Computed values

RPBE predicts that cubic AlAs (space group #216) (hydrostatic tensile loading) has a hydrostatic tensile stress at a mean linear strain of 0.8% of 1.43 GPa, a hydrostatic tensile stress at a mean linear strain of 2% of 3.30 GPa, a hydrostatic tensile stress at a mean linear strain of 4% of 5.75 GPa, a hydrostatic tensile stress at a mean linear strain of 6% of 7.50 GPa, a hydrostatic tensile stress at a mean linear strain of 8% of 8.70 GPa and a hydrostatic tensile stress at a mean linear strain of 10% of 9.47 GPa.
r2SCAN gives cubic InAs (space group #216) (hydrostatic tensile loading) a hydrostatic tensile stress at a mean linear strain of 0.8% of 1.30 GPa, a hydrostatic tensile stress at a mean linear strain of 2% of 2.98 GPa, a hydrostatic tensile stress at a mean linear strain of 4% of 5.12 GPa, a hydrostatic tensile stress at a mean linear strain of 6% of 6.62 GPa, a hydrostatic tensile stress at a mean linear strain of 8% of 7.64 GPa and a hydrostatic tensile stress at a mean linear strain of 10% of 8.27 GPa.
RPBE gives cubic Ru (space group #225) (hydrostatic tensile loading) (remark: past the first instability in r2SCAN) a hydrostatic tensile stress at a mean linear strain of 16% of 41.3 GPa and a hydrostatic tensile stress at a mean linear strain of 18% of 40.1 GPa.